DFT results

With LAK on r2SCAN geometries, we obtain for an In atom (bonded to 6 O; 3.98 Å from the defect) at an O vacancy holding two H (charge 0; as two H on metals; the missing O was bonded to 3 In and 1 Zn; nearest metals In at 2.1 Å, In at 2.3 Å, Zn at 2.3 Å, In at 2.4 Å and Zn at 2.9 Å) in amorphous InGaZnO4 (remark: such values missed their lab check, which had only other elements; a learned potential made the glass; includes a lasting rearrangement of the glass) a quadrupole coupling C_Q of ¹¹⁵In of -117 MHz.